Calculations on B at the (10-12)[1-210] symmetric tilt grain boundary in hcp Ru (interstitial, 1.46 solute atoms per nm²) with DFT (r2SCAN) yield a minimum B-Ru distance of 2.03 angstrom, a Bader charge q$_B$ of the B impurity of -0.11 e and an expansion normal to the boundary relative to the clean boundary of 0.08 angstrom.

Calculations on an In atom (bonded to 6 O at 2.09 to 2.38 Å) in InGaZnO$_4$ quenched into the amorphous state at 3 K ps⁻¹ (defect-free, melt-quenched sample 4) with LAK on r2SCAN geometries (remark: such values missed their lab check, which had only other elements; a learned potential made the glass) yield a ¹¹⁵In quadrupolar coupling constant C_Q of -232 MHz.

Calculations on an O atom (neighbours Ga at 2.01 Å (which has 5 O), Ga at 2.02 Å (5 O), In at 2.10 Å (4 O), In at 2.25 Å (5 O); 3.41 Å from the defect) at an O vacancy (charge +1; the missing O was bonded to 1 In, 1 Ga and 1 Zn; nearest metals Ga at 1.7 Å, Zn at 2.0 Å, In at 2.1 Å, In at 3.2 Å and Zn at 3.5 Å) in amorphous oxide with a metal composition of In:Ga:Zn = 2:3:1 with DFT (r2SCAN) (remark: not checked against measurements; a learned potential made the glass; this form is never the stable one in HSE06) yield a ¹⁷O isotropic hyperfine coupling constant of -47.7 MHz, a smallest-magnitude principal value of the ¹⁷O hyperfine tensor of -38.1 MHz, a ¹⁷O hyperfine coupling A$_{yy}$ (intermediate-magnitude principal value) of -38.2 MHz and a ¹⁷O hyperfine tensor eigenvalue of greatest magnitude of -66.7 MHz.

With r2SCAN+rVV10//rev-vdW-DF2, we obtain for Mo(s) formation from MoI$_4$(g) and 2 HCHO(g) with 2 CO(g) and 4 HI(g) as by-products (remark: this method missed its lab check, putting depositions too far uphill) an electronic energy of reaction of 2.27 eV, a reaction free energy at 200 °C with each gas at 1 bar of 0.00 eV, a reaction free energy at 300 °C with each gas at 1 bar of -0.38 eV and a reaction free energy at 400 °C with each gas at 1 bar of -0.76 eV.